DFT results

Crystal & System & Method & Remark & Result \\
\hline
borosilicate glass with 4 B per 15 Si and one extra Na atom & E$_F$ at midgap & DD-PBE0 on r2SCAN geometries & not checked against measurements; the glass is a bond-switching model & energetically favoured charge state 1 e \\
aqueous conversion of [ZnF3(H2O)2]⁻ (trigonal bipyramidal, singlet) to [ZnF3(H2O)]⁻ (tetrahedral, singlet) & H₂O(l) used to balance the equation & LC-ωPBE-D3(BJ)/SMD//B3LYP-D4 with no outer waters & not checked against measurements & ΔG°(25 °C) -16.3 kJ/mol \\
rutile-structured TiO$_2$ with Ti-site co-substitution of 1 Zn and 2 Ta per 8-f.u. supercell & minimum-energy arrangement among those tried, cell and ions relaxed to zero stress, Imm2 & r2SCAN+rVV10 & not checked against measurements & average Ta–ligand bond length 1.975 Å; shortest bond distance involving tantalum 1.917 Å; effective CN of Ta atoms 5.9; Δr$_{max}$(Ta) from the ideal site 0.06 Å; average Ti–ligand bond length 1.956 Å; shortest bond distance involving titanium 1.884 Å \\
V_O with added H near the a-Al$_2$O$_3$/a-SiO$_2$ interface & depth in a-Al$_2$O$_3$ = 0.6 Å, relative to interface 1 & HSE06 & one site in one model; shallow levels aren't counted; the passivant doesn't stay bonded at the defect; includes a wider rearrangement of the stack; its depth differs with its charge & equilibrium charge state for E$_F$ = E$_{VBM}$ of a-Al$_2$O$_3$ 3 e; thermodynamically stable charge state for E$_F$ at the a-Al$_2$O$_3$ CBM -1 e \\